DFT results

YAB (yttrium aluminum borate) in R32, No. 155, temperature: 300, mass of: Y, mass: 144.2; Boltzmann equation in r2SCAN, with Y's mass set to 144.2; r2SCAN Boltzmann-transport lattice thermal conductivity κ_lat at 300 K, averaged over x, y and z, with the mass of one element artificially changed: 10.10 W m⁻¹ K⁻¹; largest eigenvalue of κ_lat (r2SCAN, phonon BTE, T = 300 K, one element's mass altered): 10.28 W m⁻¹ K⁻¹; lattice thermal conductivity along the least conductive direction at 300 K (BTE, r2SCAN, one element's atomic mass modified): 10.01 W m⁻¹ K⁻¹; r2SCAN-BTE phonon thermal conductivity anisotropy factor (highest/lowest direction) at 300 K after changing the atomic mass of one element: 1.03; direction-averaged κL at 300 K without isotope scattering (r2SCAN phonon BTE, modified atomic mass for one element): 10.15 W m⁻¹ K⁻¹; mean relative phonon linewidth at 300 K (BTE, r2SCAN, one element's mass changed): 1.0 %